{"formula": "amorphous In-Ga-Zn-O (In:Ga:Zn = 5:1:6)", "case": "metal atom (of those within 4 Å) whose 1s level changes most at interstitial H (charge +1)", "xc": "HSE06 ΔSCF on r2SCAN geometries", "remark": "not checked against measurements; a learned potential made the glass; some sites aren't minima in HSE06; some sites include a lasting rearrangement of the glass", "1-standard-deviation spread of the Zn 2p XPS chemical shift over the 17 sites at which that atom is zinc [eV]": 0.33}